DFT results

ZnSiN2 (R3m), (11-20) surface, 4.6 Å film
functional: PBE
ionization potential: 5.54 eV

(010)-oriented ordered Ga0.5Al0.5N surface (Pmc2_1), 5.4 Å film
functional: PBE
ionization potential: 5.79 eV

AgAuIn2O4 (P-6m2), (11-20) surface, 6.6 Å film
functional: r2SCAN
ionization potential: 4.68 eV

(0001)-oriented ilmenite-type zinc metatitanate surface, 9.2 Å film
functional: PBEsol
ionization potential: 6.48 eV

tetragonal WO3 (P4/ncc), (100) surface, 7.9 Å film
functional: PBEsol
ionization potential: 8.54 eV

dibarium silicide (Ba2Si) (Fm-3m), (111) face, 18.5 Å film
functional: HSE06
remark: doubtful: the step to a band edge, which was taken from another method's bands, may not hold here
ionization potential: 2.14 eV

(11-20)-oriented Si3C surface (P3m1), 6.8 Å film
functional: PBEsol
ionization potential: 4.71 eV

CdZnSSe (R3m), (11-20) surface, 8.1 Å film
functional: HSE06
ionization potential: 6.49 eV

(110)-oriented zinc-blende tin carbide surface, 8.9 Å film, hydrogen-capped
functional: PBE+D3
ionization potential: 4.52 eV

gadolinium oxyselenide (Gd2O2Se) (P-3m1), (11-20) face, 3.9 Å film
functional: PBEsol
ionization potential: 4.77 eV

LuScNi2Sb2 (R3m), (11-20) surface, 8.6 Å film
functional: PBE
ionization potential: 3.64 eV

In2GaAlAs4 (Cm), (010) surface, 8.3 Å film
functional: PBE
ionization potential: 4.95 eV